Simulation summary

MgYNi2Ga2 (P-3m1) by DFT-PBEsol => density of states N(E) averaged over approximately E<sub>F</sub> ± 0.2 eV 0.608 states/eV per atom, modulus of rigidity (Hill average) 44.44 GPa, Young's modulus (Voigt–Reuss–Hill average) 116.3 GPa, single-crystal elastic constant C11 199.5 GPa, single-crystal elastic constant C12 82.51 GPa, single-crystal elastic constant C13 61.88 GPa
Rh6CoPt2, (100) film, about 11 Å thick (on the ordered crystal's own axes) by DFT-r2SCAN => density of states N(E) averaged over approximately E<sub>F</sub> ± 0.2 eV 1.236 states/eV per atom, DOS spin polarization near E<sub>F</sub> -2.98 %, largest atomic spin magnetic moment 2.317 μB
(010)-oriented orthorhombic Al8 Cu1 Ru3 surface (Immm), 12.5-Å-thick slab by BEEF-vdW => density of states N(E) averaged over approximately E<sub>F</sub> ± 0.2 eV 0.224 states/eV per atom
Rh1 Zn1, (110) slab, about 10 Å thick, with gold in place of the outermost rhodium by DFT (LDA) (remark: doubtful) => density of states N(E) averaged over approximately E<sub>F</sub> ± 0.2 eV 0.417 states/eV per atom
(10-10)-oriented trigonal Co2 Fe2 Ni1 Pt1 surface (P-3m1), 14.0-Å-thick slab by WC => density of states N(E) averaged over approximately E<sub>F</sub> ± 0.2 eV 0.780 states/eV per atom, DOS spin polarization near E<sub>F</sub> -52.44 %, largest atomic spin magnetic moment 2.861 μB
(11-20)-oriented trigonal Fe1 Ir2 surface (P-3m1), 5.3-Å-thick slab by DFT-PBEsol => density of states N(E) averaged over approximately E<sub>F</sub> ± 0.2 eV 1.289 states/eV per atom, DOS spin polarization near E<sub>F</sub> 1.56 %, largest atomic spin magnetic moment 2.758 μB
(0001)-oriented rhombohedral Ga1 In8 Sn6 surface (R-3), 12.7-Å-thick slab by DFT-r2SCAN => density of states N(E) averaged over approximately E<sub>F</sub> ± 0.2 eV 0.457 states/eV per atom
(010)-oriented orthorhombic C5 Mo2 Si3 surface (Imm2), 15.3-Å-thick slab by r2SCAN+SOC => density of states N(E) averaged over approximately E<sub>F</sub> ± 0.2 eV 0.482 states/eV per atom
SnGe3 (Pmm2) by DFT (LDA) => density of states N(E) averaged over approximately E<sub>F</sub> ± 0.2 eV 0.051 states/eV per atom
(001)-oriented triclinic Ba1 Ga2 Ni3 surface (P-1), 13.9-Å-thick slab by DFT-PBEsol => density of states N(E) averaged over approximately E<sub>F</sub> ± 0.2 eV 0.710 states/eV per atom
Mg5Zn4 (I4/mmm), (100) surface, 8.7 Å film by BEEF-vdW (remark: doubtful) => density of states N(E) averaged over approximately E<sub>F</sub> ± 0.2 eV 0.480 states/eV per atom
FeIr2Rh (Pmm2), (110) surface, 4.3 Å film by LDA+SOC (remark: not the ground state) => density of states N(E) averaged over approximately E<sub>F</sub> ± 0.2 eV 1.427 states/eV per atom, largest atomic spin magnetic moment 2.567 μB, magnitude of the largest atomic orbital magnetic moment 0.094 μB
(11-20)-oriented rhombohedral Ge2 Ni1 Sr1 surface (R-3m), 8.0-Å-thick slab by DFT-r2SCAN => density of states N(E) averaged over approximately E<sub>F</sub> ± 0.2 eV 0.562 states/eV per atom
Y5SnS4 (I4/m), (110) surface, 12.5 Å film by DFT-PBEsol => density of states N(E) averaged over approximately E<sub>F</sub> ± 0.2 eV 0.400 states/eV per atom
YZr3 (P63/mmc), (10-11) surface, 7.7 Å film by DFT-r2SCAN => density of states N(E) averaged over approximately E<sub>F</sub> ± 0.2 eV 1.058 states/eV per atom
In2AlPAs2 (P-3m1) by rev-vdW-DF2 => density of states N(E) averaged over approximately E<sub>F</sub> ± 0.2 eV 0.505 states/eV per atom